First-principles data

revPBE+D3(BJ) gives La2CdSe4 [I-42d, tetragonal] a computed VBM–CBM gap of 1.18 eV.

HSE06@PBE predicts that HfSi3O8 [C2/m, monoclinic] (shear strain of +1.5% between the [010] and [100] directions) has a computed VBM–CBM gap of 5.51 eV.

HSE06@PBE predicts that Sn3S2Se4 [P3m1, trigonal] (-0.75% [1-100] uniaxial strain) has a computed VBM–CBM gap of 1.21 eV.

DFT (PBEsol) predicts that CaY2CrO6 [R-3] (at 12 GPa) has a computed VBM–CBM gap of 0.00 eV.

DFT-LDA gives cubic CsPbCl3 [Pm-3m] (+0.8% biaxial strain in the (001) plane) a computed VBM–CBM gap of 1.96 eV.

HSE06@PBE predicts that PbSbAsO6 [P-31c] (+2.4% biaxial strain in the (0001) plane) has a computed VBM–CBM gap of 2.75 eV.

DFT (PBEsol) predicts that Rb2ThF6 [P-62m] (on the lattice of K2ThF6) has a computed VBM–CBM gap of 6.67 eV.

Experimentally, Mg0.5Zn0.5O (alloy) has a band gap of 4.5 eV (film). DFT (PBEsol) gives MgZnO2 [P3m1] (P3m1 order with 17% unlike pairs) a computed VBM–CBM gap of 1.41 eV.